DFT results

Calculations on Cu(Ge) in diamond-cubic germanium (q = -3) with DFT-PBEsol (remark: from a small supercell, whose images affect the defect strongly; the host's gap nearly or wholly closes in this functional; sensitive to a small gap between the defect's levels) yield an on-site force constant of Cu (in any direction) of 9.7 eV/Å².